Ni₃Pt₂ (I4/mmm, no. 139), Pt-site Cu (Cu_{Pt}), substituted fraction x = 1/10; DFT-PBEsol; substitutional energy -0.1 eV
CsNpCuS3 (Cmcm), Co substituting for Cu, 1 in 6; DFT-HSE06 (remark: doubtful: it includes the strain energy of another functional's geometry); substitutional energy 0.1 eV
L12 Cu₃Pd, Cu-site Li (Li_{Cu}), substituted fraction x = 1/24; DFT-r2SCAN; substitutional energy -0.4 eV
Ga₄NPAs₂ (Pmm2, no. 25), P-site S (S_{P}), substituted fraction x = 1/4; MACE-MPA-0 (machine-learned potential); substitutional energy -0.5 eV
CrN2 (P63/mmc), Nb substituting for Cr, 1 in 18; DFT-PBEsol; substitutional energy 0.7 eV
Sn₄AuCo₂ (R3̄m, no. 166), Co-site Cu (Cu_{Co}), substituted fraction x = 1/8; SevenNet-0 (machine-learned potential); substitutional energy 0.1 eV
ordered In₀.₁₂₅Ga₀.₈₇₅N (Pm, no. 6), Ga-site Al (Al_{Ga}) (site 2 of 7), substituted fraction x = 1/14; r2SCAN+rVV10; substitutional energy -1.9 eV
InWBa₂O₆ (Fm3̄m, no. 225), Ba-site La (La_{Ba}), substituted fraction x = 1/8; PET-MAD-S 1.6 (machine-learned potential); substitutional energy 0.6 eV
Al₅Ag₂Ni (R3m, no. 160), Ag-site Au (Au_{Ag}) (next to 6 Ag and 6 Al), substituted fraction x = 1/8; DFT-PBEsol; substitutional energy -0.5 eV
MoW₃Ge₂Si₆ (C2/m, no. 12), Si-site As (As_{Si}) (next to 3 Mo, 5 Si and 2 W), substituted fraction x = 1/18; DFT-PBEsol; substitutional energy 1.1 eV
Co₇Rh (P6̄m2, no. 187), Co-site Al (Al_{Co}) (site 1 of 3), substituted fraction x = 1/21; DFT-r2SCAN (remark: doubtful: it includes the strain energy of another functional's geometry); substitutional energy -0.6 eV
Ge4SSe3 (Pm), I substituting for S (site 1 of 2), 1 in 4; MACE-MPA-0 (machine-learned potential) (remark: doubtful: it includes the strain energy of another functional's geometry); substitutional energy 0.6 eV
Rh3CuGa4 (C2/m), Ir substituting for Rh (12-fold site), 1 in 12; MACE-MPA-0 (machine-learned potential) (remark: doubtful: it relaxed to a cell whose proportions differ from the given one's by over 8%); substitutional energy 0.5 eV
GaIn₆As₇ (Cm, no. 8), In-site Al (Al_{In}) (site 6 of 6), substituted fraction x = 1/18; DFT (LDA) (remark: doubtful: it includes the strain energy of another functional's geometry); substitutional energy -0.6 eV
SnCa₂O₄ (Pbam, no. 55), Ca-site Na (Na_{Ca}), substituted fraction x = 1/8; DFT-HSE06 (remark: doubtful: it includes the strain energy of another functional's geometry); substitutional energy 5.6 eV
double perovskite TaAlSr₂O₆, Al-site Mn (Mn_{Al}), substituted fraction x = 1/4; DFT (LDA) (remark: doubtful: it includes the strain energy of another functional's geometry); substitutional energy 4.6 eV
wurtzite ZnTe (P63mc), Fe substituting for Zn, 1 in 18; DFT-HSE06 (remark: doubtful: it includes the strain energy of another functional's geometry); substitutional energy 0.9 eV
Zn₆Mg₂S₇Se (P3m1, no. 156), S-site Te (Te_{S}) (site 4 of 7), substituted fraction x = 1/21; DFT-r2SCAN; substitutional energy 1.2 eV
TiBaO₃ (C222₁, no. 20), O-site S (S_{O}) (site 3 of 5), substituted fraction x = 1/18; optPBE-vdW (remark: doubtful: it includes the strain energy of another functional's geometry); substitutional energy 3.5 eV
VMo₂ZrS₈ (Imm2, no. 44), Mo-site W (W_{Mo}), substituted fraction x = 1/4; DFT-r2SCAN (remark: doubtful: it includes the strain energy of another functional's geometry); substitutional energy 0.2 eV
CdIn2Se4 (Fmm2), Sc substituting for In (site 2 of 2), 1 in 8; DFT-PBEsol (remark: doubtful: it relaxed to a cell whose proportions differ from the given one's by over 8%); substitutional energy -2.0 eV
BaPd3Ge (Imma), Si substituting for Ge, 1 in 6; DFT-r2SCAN; substitutional energy -0.3 eV
ZrGe2O6 (C2/c), Sn substituting for Zr, 1 in 4; DFT-PBEsol; substitutional energy 5.6 eV
montroydite (HgO) (Pnma, no. 62), Hg-site Fe (Fe_{Hg}), substituted fraction x = 1/16; r2SCAN+rVV10 (remark: doubtful); substitutional energy -1.3 eV